HgSe (P4$_2$/mnm, tetragonal) was studied in MACE-MPA-0 (machine-learned potential), where its ΔH$_f$ equals -0.2 eV/atom. Experiment gives HgSe (α, F-43m) a formation enthalpy of -58 kJ/mol (298 K, average of high-temperature measurements, third law vapour pressure).

Within rev-vdW-DF2, VCu$_2$Te$_4$ (P$\bar{4}$2m, tetragonal) is found to have a ΔH$_f$ of -0.1 eV/atom.